Simulation summary

| Crystal | System | Theory | Remark | Isotropic hyperfine coupling to arsenic-75 [MHz] | Axial hyperfine interaction parameter b for ⁷⁵As (where A∥ = a + 2b) [MHz] |
|---|---|---|---|---|---|
| cubic gallium arsenide | H$_\text{i}$–V$_\text{Ga}$ pair, charge 0, spin 1, about Cs symmetry, nucleus: As with 4 Ga at 2.45 to 2.48 Å, 4.08 Å from the atom with the most spin, mean of 2 alike | r2SCAN on HSE06 geometries | the ground state is unsure; the isotropic part lacks core polarization; in a test radical the isotropic part was over 25% off the all-electron value | 14.3 | 8.64 |